tetragonal Ca2ZrPt3Si4 in P-4m2 was studied in DFT-r2SCAN, where its permittivity at 633 nm (ε1) equals -2.9 and its permittivity at 633 nm (ε2) equals 20. Within DFT-r2SCAN, monoclinic Ru2Al9 in P2_1/c is found to have a permittivity at 633 nm (ε1) of 6.9 and a permittivity at 633 nm (ε2) of 21. rhombohedral LaNi3 in R-3m was studied in DFT-r2SCAN, where its permittivity at 633 nm (ε1) equals -2.1 and its permittivity at 633 nm (ε2) equals 27. cubic TiPdPtGa in F-43m was studied in DFT-r2SCAN, where its permittivity at 633 nm (ε1) equals 4.9 and its permittivity at 633 nm (ε2) equals 17.